First-principles data

GGA-PBEsol gives the band of the O-H stretch of hydrogen-bonded OH bonded to Si (one mode per cell) at the reacting site after the step O-H* + O-HfBr3* → (O)2HfBr2* + HBr (earlier: HfBr4 binds at O-H and loses Br as HBr) on amorphous SiO₂ surface with 4.1 OH groups per nm² (lateral cell size 1.5 nm²) (remark: not checked against measurements; one small patch, and a learned potential made the glass; the product may have lower forms; rough, from few k-points) an integrated IR absorption intensity per cell, summed over both in-plane polarisations of 1900 km/mol.